First-principles data

Compound	Space group	Method	Result
BHf3In	Pm-3m	r2SCAN meta-GGA	Bader volume averaged over Hf sites 16.4 Å^3; Bader volume averaged over In sites 30.5 Å^3; Bader volume averaged over B sites 16.5 Å^3
Fe2Ni9Zn	P4/mmm	r2SCAN meta-GGA	absorption cross section per particle volume (C_abs/V) for a small sphere immersed in water, 400 to 700 nm 13 μm²/μm³; absorption cross section per particle volume (C_abs/V) for a small sphere immersed in water, 700 to 1350 nm 3.5 μm²/μm³
B6Ir12La	R-3m	r2SCAN meta-GGA	La 5d orbital occupancy per atom 1.9; normalized first moment of the occupied La 5d projected density of states about E_F -3.15 eV; La 4f orbital occupancy per atom 0.2; normalized first moment of the occupied La 4f projected density of states about E_F -1.76 eV; Ir 5d orbital occupancy per atom 7.8; normalized first moment of the occupied Ir 5d projected density of states about E_F -3.84 eV
Ru2SiZn	Cmcm	r2SCAN meta-GGA	absorption cross section per particle volume (C_abs/V) for a small sphere immersed in water, 400 to 700 nm 16 μm²/μm³; absorption cross section per particle volume (C_abs/V) for a small sphere immersed in water, 700 to 1350 nm 4.8 μm²/μm³
Ni3PtRh3	R-3	r2SCAN meta-GGA	saturation magnetisation μ_0M_s 0.68 T; spin polarization at E_F -32 %
AsBaCaMgSb	Cmc21	GW (G₀W₀@r²SCAN)	calculated band gap E_g 1.52 eV
InMg6Zn	P4/mmm	r2SCAN meta-GGA	modulus of elasticity in shear 22.1 GPa; modulus of elasticity in tension 57.1 GPa; Poisson's ratio ν 0.29; crystal density 3.22 g cm⁻³; B 45.4 GPa; Ranganathan–Ostoja-Starzewski anisotropy index 0.33
ordered Ba0.8Ca0.2TiO3	P4/mmm	r2SCAN meta-GGA	formation energy -3.39 eV atom⁻¹